r2SCAN meta-GGA predicts that trigonal WTeO₆ (P3) has a median energy of the optical transitions of 5.406 eV and an energy relative to the R-3 order of -2.179 meV/atom. r2SCAN+D3(BJ) predicts that skippenite (Bi₂Se₂Te) (R3̄m) (+3.6% strain applied along the [0001] axis) has a median energy of the optical transitions of 2.600 eV, an energy relative to the unstrained cell of 2.931 meV/atom and a uniaxial stress, positive in tension of 0.819 GPa. r2SCAN meta-GGA predicts that filled beta-cristobalite-type CsTaN₂ (Fd3̄m) has a median energy of the optical transitions of 5.311 eV. HSE06+BSE predicts that KTaN2 (Fd-3m) has a median energy of the optical transitions of 3.981 eV. GGA-PBEsol predicts that orthorhombic Li₂SiSe₃ (Cmc2₁) has a median energy of the optical transitions of 5.711 eV. r2SCAN meta-GGA predicts that trigonal Sr₂SH₂ (P3̄m1) (+2.25% shear deformation between [11̄00] and [0001]) has a median energy of the optical transitions of 7.093 eV, an energy relative to the unstrained cell of 1.110 meV/atom and a shear stress of 0.743 GPa. r2SCAN meta-GGA predicts that tetragonal Bi₂Te₃ (I4₁md) (remark: doubtful: it relaxed to a cell whose proportions differ from the given one's by over 8%) has a median energy of the optical transitions of 2.599 eV. HSE06+BSE gives hexagonal N (P6₃/mmc) (at 1 GPa) a median energy of the optical transitions of 12.48 eV. BEEF-vdW gives rhombohedral Ag₃SnF₇ (R3m) a median energy of the optical transitions of 8.842 eV. mBJ predicts that monoclinic Mg₂Ta₂O₇ (C2/m) (-1% strain applied along the [100] axis) has a median energy of the optical transitions of 10.42 eV. HSE06+BSE predicts that trigonal SiC (P3m1) (+2.25% shear deformation between [112̄0] and [0001]) has a median energy of the optical transitions of 7.230 eV. r2SCAN meta-GGA gives trigonal Al₆NP₄As (P3m1) (at 8 GPa) a median energy of the optical transitions of 5.609 eV. GGA-PBEsol gives tetragonal SbGaO₂Se (P4mm) (ε_biax = -0.75% in the (001) plane) a median energy of the optical transitions of 4.310 eV, an energy relative to the unstrained cell of 1.395 meV/atom and a mean in-plane stress, positive in tension of -1.778 GPa. GGA-PBEsol gives CsTaAs2O8 (C2/m) a median energy of the optical transitions of 8.332 eV. HSE06 hybrid DFT predicts that cubic perovskite BaTiO₃ has a median energy of the optical transitions of 8.686 eV. TASK predicts that BaZrV2O8 (P-3m1) has a median energy of the optical transitions of 7.547 eV.